gas-phase electron-impact process WCl5·py + e⁻ → WCl5⁺ + py + 2 e⁻, py: pyridine by ωB97M-V//ωB97X-D3(BJ) (remark: not checked against measurements) => thermochemical threshold energy at 0 K 10.13 eV
gas-phase dissociative electron attachment e⁻ + Hf(NMe2)3(O2CH) → Hf(NMe2)3⁻ + O2CH by ωB97M-V//ωB97X-D3(BJ) (remark: not checked against measurements) => thermochemical threshold energy at 0 K 5.94 eV